Computed values

According to r²SCAN, Fe2Ni5Zn [I4/mmm] has a bulk modulus of 189 GPa.
According to r²SCAN, La2Rh4SnGe3 [P-4m2] has a bulk modulus of 136 GPa.